Calculated properties

| compound | system | functional | bond order (Wiberg) of the Cd–Te linkage to the departing fragment | q<sub>IAO</sub>(central Cd) [e] | IAO charge q(Te) of the leaving atom [e] |
|---|---|---|---|---|---|
| intermediate 2 for Br<sub>2</sub> oxidation of the Cd-Te bond of Cd(OH)(H<sub>2</sub>O)<sub>2</sub>-TeH (CdTe cluster model) in aqueous solution | 3 further explicit waters, etchant at 1 mol/L, multistep oxidation; at this point: with the bond whole and no new group other than water on the metal after the oxidant has split | ωB97M-V/SMD//B3LYP-D4 | 0.16 | 1.52 | 0.38 |